[r2SCAN] Sr3PtTe4 (P21/m, #11): mass per unit volume = 5.64 g/cm3, ΔE vs. competing phases = 107 meV atom⁻¹, atomisation energy per atom = 4.04 eV/atom
[LDA+U, by the generalised Bloch theorem] Zn4CoMnGe3Te9 (Cm): spin-spiral modulation wavelength with generalized Bloch boundary conditions = 10 Å
[r2SCAN+rVV10] NiAuSn2Bi4 (P3, #143): magnetization M = 0.00 μB/atom
[r2SCAN] Ca2TiVN4 (P21/m, #11): ΔHf = -1.48 eV/atom
[r2SCAN] AlV3S6 (P-1, #2): incompressibility = 76 GPa
[r2SCAN+rVV10] Bi2AlO5 (P21, #4): volume per atom = 13.0 Å³/atom
[r2SCAN] InSi (P-1, #2): ΔHf = 0.04 eV/atom
[the learned potential PET-OMATPES, at its own relaxed structure and not DFT's] CaV2C2 (I4/mmm, #139): mean atomic volume of the MLFF-optimized structure = 13.75 Å³/atom, MLFF-predicted E_form after MLFF relaxation = -0.260 eV/atom, machine-learned force field energy above the hull of competing phases at MLFF-optimised geometries = 227 meV atom⁻¹
[r2SCAN+U] Co2GaF7 (P-1, #2): magnetization M = 0.07 μB/atom
[r2SCAN] In3C2F (P-1): mass per unit volume = 5.56 g/cm3, atomisation energy per atom = 4.48 eV/atom, density of states at the Fermi energy = 0.18 per eV per atom
[r2SCAN] (001) Ti2V3H surface (I-4m2, #119): surface energy per unit area = 1.73 J m-2
[r2SCAN] Sr2Al2HfO7 (P-421m): volume per atom = 14.9 Å³/atom